DFT results

formula, case, theory, remark, longest Mo-Cl bond length within the adsorbate [Å]
Mo((CH3)3CN)2Cl2 adsorbed on Mo(110) precovered with 11.4 Si per nm², 1.75 nm² surface supercell, rev-vdW-DF2, the surface itself rearranges; an adsorbed state may be short-lived, 2.61